Calculated properties

unimolecular rate theory on ωB97M(2)//PBE0-D3(BJ) run on gaseous MoO2Cl, N2 bath gas at 100 Pa, reactant at 10 Pa (remark: the same calculation in ωB97M-V missed its lab check on main-group rates) finished: log k upper limit (base 10, k in s⁻¹) for total one-step unimolecular decomposition at 100 °C = -48.9, log k upper limit (base 10, k in s⁻¹) for total one-step unimolecular decomposition at 200 °C = -35.9, log k upper limit (base 10, k in s⁻¹) for total one-step unimolecular decomposition at 300 °C = -27.5, log k upper limit (base 10, k in s⁻¹) for total one-step unimolecular decomposition at 400 °C = -21.6